Simulation summary

r2SCAN ΔSCF run on 4H-silicon carbide, titanium-on-silicon substitution (Ti_{Si}), 4H polytype, charge 0, on the Si site with 4 C at 1.88 to 1.89 Å, atom: C with 3 Si at 1.86 to 1.87 Å and 1 Ti at 2.00 Å, 2.0 Å from the defect (remark: such values missed their lab check) finished: C 1s XPS chemical shift vs. the equivalent site in the defect-free crystal = -0.48 eV, ΔE_B(C 1s) relative to the perfect-crystal C site average = -0.51 eV, C 1s BE shift due to initial-state effects, relative to the same lattice site in the pristine bulk = -0.33 eV, final-state contribution to the C 1s core-level shift relative to the same site in the perfect crystal = -0.15 eV
r2SCAN+rVV10 run on (100)-(2×1) Si0.5Ge0.5 with a single H on each dimer atom, having adsorbed 1.6 HF per nm², 1.23 nm² cell (remark: a rebuilt layer, which a real surface needn't reach; one random arrangement of the alloy; this method missed its lab check on level shifts) finished: HOMO level of the slab's upper half relative to vacuum = -5.21 eV, lowest unoccupied state in the upper half of the slab, referenced to the vacuum level = -3.71 eV
LAK on r2SCAN geometries run on a-InGaZnO4 (cooling rate 270 K/ps), Ga atom (bonded to 4 O; 3.65 Å from the defect) at interstitial H (charge +1; as a hydroxyl; nearest metals Ga at 2.4 Å, Zn at 2.5 Å, Zn at 2.6 Å, In at 2.9 Å and Zn at 2.9 Å) (remark: such values missed their lab check; a learned potential made the glass; includes a lasting rearrangement of the glass) finished: C_Q(⁷¹Ga) = 22.3 MHz
HSE06-D3//r2SCAN+rVV10 run on 1,2,4-triazole adsorbed on α-cristobalite SiO2(101) with 4.9 single silanols per nm², coverage 0.61 per nm², intact (remark: the same calculation in r2SCAN+rVV10 missed its lab check) finished: E_slab+ads − E_slab − E_ads,free = -1.21 eV
DFT-HSE06 run on wurtzite GaN (space group P63mc), interstitial Ga, charge +2, spin 1/2, about C3v symmetry, nucleus: Ga with 3 N at 1.94 to 1.95 Å and 6 Ga at 2.43 to 2.51 Å, part of the defect and with the most spin finished: ⁶⁹Ga quadrupolar coupling constant C_Q = -4.94 MHz, electric field gradient asymmetry parameter = 0.00, Voronoi spin population of the atom = 0.342 electrons, integrated s spin density inside the atomic PAW sphere = 0.192 electrons, integrated p spin density inside the atomic PAW sphere = 0.124 electrons, d-projected spin magnetization within the atom's PAW sphere = 0.004 electrons
rev-vdW-DF2 run on BH(ads) on Mo(321), 1.11 nm² cell finished: φ (coverage 23.4 nm⁻²) = 4.85 eV, average Bader charge per adsorbate at a coverage of 23.4 nm⁻² = -0.26 e
RPBE on r2SCAN+rVV10 geometries run on wurtzite Al0.67Sc0.33N(0001) capacitor with short-circuited Pt(111) electrodes, 8 cation planes thick, ordered alloy with zigzag chains of the rarer cation, fcc Pt strained to fit the film, abrupt single-domain model, with 2/3 N added for each outermost cation at its top interface (remark: not checked against measurements; an electrode reconstructed) finished: Δ[(φ_n,top + φ_n,bottom)/2] between polarization states (up − down) = -0.21 eV, energy difference between polarization states (up minus down) = -0.45 J m-2
optB88-vdW//r2SCAN+rVV10 run on amorphous HfO2 surface bearing 6.7 OH groups per nm², inhibitor layer of methoxytrimethylsilane (bound by SiMe3(OMe) + H* → SiC3H9* + CH4O), 1.19 nm² cell (remark: r2SCAN+rVV10 missed its lab check on layers' densities and losses; one patch of a glass that a learned potential made) finished: differential adsorption reaction energy per molecule, 0 → 0.8 molecules/nm² (negative = exothermic) = -0.48 eV, differential adsorption reaction energy per molecule, 0.8 → 1.7 molecules/nm² (negative = exothermic) = -0.58 eV, differential adsorption reaction energy per molecule, 1.7 → 2.5 molecules/nm² (negative = exothermic) = -0.27 eV, differential adsorption reaction energy per molecule, 2.5 → 3.3 molecules/nm² (negative = exothermic) = -0.07 eV